First-principles data

Q: What does DFT (r2SCAN) give for Li2AgCuS2 in Ibam, orthorhombic?
A: The bandgap (r2SCAN, SOC not included) is 2.14 eV.